Calculated properties

SiGe (No. 25)
functional: LDA
isotropic shear modulus μ (Hill approximation): 61.69 GPa
Hill Young's modulus EH: 149.2 GPa
Poisson's ratio νH in the Hill approximation: 0.209
calculated Vickers hardness (empirical relation): 9.315 GPa
polycrystalline P-wave velocity: 6.432 km s⁻¹

NiCu₂Al₂ (No. 160)
functional: EAM (force field)
remark: doubtful: it relaxed to a cell whose proportions differ from the given one's by over 8%
isotropic shear modulus μ (Hill approximation): 24.75 GPa
Hill Young's modulus EH: 67.24 GPa
stiffness matrix element C11: 117.7 GPa
stiffness matrix element C12: 59.30 GPa
stiffness matrix element C13: 53.39 GPa
stiffness matrix element C33: 145.4 GPa

Cu2ZrBi2 (P-3m1)
functional: PET-OMAD-S (machine-learned potential)
isotropic shear modulus μ (Hill approximation): 17.88 GPa
Hill Young's modulus EH: 46.91 GPa
stiffness matrix element C11: 112.8 GPa
stiffness matrix element C12: 46.61 GPa
stiffness matrix element C13: 19.40 GPa
stiffness matrix element C33: 39.92 GPa

Fe₂CoNi (No. 123)
functional: MACE-MPA-0 (machine-learned potential)
isotropic shear modulus μ (Hill approximation): 50.16 GPa
Hill Young's modulus EH: 135.4 GPa
stiffness matrix element C11: 256.8 GPa
stiffness matrix element C12: 50.72 GPa
stiffness matrix element C13: 136.5 GPa
stiffness matrix element C33: 199.2 GPa